DFT results

| crystal | space group | case | functional | remark | result |
|---|---|---|---|---|---|
| PtNi3AuZn3 | P-4m2 | +0.8% biaxial strain in the (100) plane | DFT (LDA) | doubtful: the average over energy may be far from the value at the Fermi level itself, and can even change the other way | density of states within about 0.2 eV of the Fermi level 0.672 states/eV per atom |
| CuAu-type NiPt | - | - | DFT (LDA) | - | density of states within about 0.2 eV of the Fermi level 1.382 states/eV per atom; mean Fermi velocity 3.798 10⁵ m/s |
| HgI | Fm-3m | - | rSCAN | - | density of states within about 0.2 eV of the Fermi level 0.585 states/eV per atom; mean Fermi velocity 6.826 10⁵ m/s |
| GaAl3Sb4 | Pmm2 | - | DFT (LDA) | - | density of states within about 0.2 eV of the Fermi level 0.545 states/eV per atom |